DFT results

We ran hybrid DFT (HSE06) on rhombohedral PaCsSb2 (R-3m) and found that its calculated energy gap is 1.4 eV. When YScSi4CN6 (P63mc) is calculated with DFT (r2SCAN), the average partial charge on yttrium by Bader partitioning is 2.13 e, the average partial charge on scandium by Bader partitioning is 2.05 e, the average partial charge on silicon by Bader partitioning is 3.12 e, the average partial charge on carbon by Bader partitioning is -2.98 e and the average partial charge on nitrogen by Bader partitioning is -2.28 e.